{"compound": "adsorbate-free W (110) facet", "system": "surface W atom (bonded to 10 W, and to N and Hf of the adsorbate; 0.1 Å above the adsorbate-free surface's top heavy atom) beside the adsorbed product of the step Hf(NMe2)4 → Hf(NMe2)3* + NMe2*, coverage = 0.88/nm2", "method": "r2SCAN ΔSCF on r2SCAN+rVV10 geometries", "remark": "its lab check passed, but had no case like this; the product may have lower forms", "W 4f7/2 core-electron binding energy (CEBE) from EF on a scale anchored to one measured line [eV]": 31.32, "ΔBE(W 4f7/2) vs. the substrate peak [eV]": -0.07, "initial-state component of the W 4f7/2 binding energy shift with respect to the substrate line [eV]": 0.09, "relaxation contribution to the W 4f7/2 chemical shift with respect to the substrate peak [eV]": -0.16}